First-principles data

Cu2PdCoN [P4/mmm, no. 123], (001) in-plane biaxial strain of -1.5% by r2SCAN (remark: doubtful: the cells may be in different spin or electronic states, so their differences needn't come from the stated change) => E_strained − E_unstrained -6.942 meV per atom